DFT results

HSE06 gives substitutional N on the O site near the interface of SiO$_{2}$ on the polar faces of GaN (SiO$_{2}$/GaN interface #2 (N-polar, (000$\bar{1}$)), 2.6 Å on the amorphous SiO$_{2}$ side, bonded to 2 Si) (remark: one site in one model; this method missed its lab check) an isotropic part of the 14N hyperfine tensor at the atom with the largest spin, charge state +2 of 43.5 MHz.